First-principles data

| formula | space group | system | method | remark | result |
|---|---|---|---|---|---|
| Rb2W3O9(SeO3) | P63, No. 173 | (10-12) face | r²SCAN | perhaps lowered by a distortion | specific surface energy 0.47 J/m^2 |
| BaCu2O4 | Fmmm, No. 69 | temperature: 300 | HSE | - | largest eigenvalue of the κl tensor at 300 K (HSE06 + BTE) 25.27 W/(m·K); average isotopically pure lattice thermal conductivity at 300 K (BTE, HSE06) 10.57 W/(m·K); HSE06-BTE ratio of four-phonon to total scattering for heat-conducting modes at T = 300 K 13.4 %; mean free path above which phonons carry half of the heat at 300 K (Boltzmann transport, HSE06) 11.9 nm; 300 K lattice thermal conductivity (LTC) along a from the Peierls–Boltzmann equation using HSE06 3.32 W/(m·K); lattice thermal conductivity κb at 300 K from HSE06 BTE calculations 2.59 W/(m·K) |
| chalcopyrite ZnGeAs2 | I-42d | start: r²SCAN, carriers: holes | G₀W₀@r²SCAN, with spin-orbit coupling where it matters, at 300 K | - | m*_DOS (holes, G0W0) 0.33 mₑ |
| Rb2CdSiTe4 | C2 | - | DD-r²SCANH with spin-orbit coupling | - | computed E_gap 2.66 eV |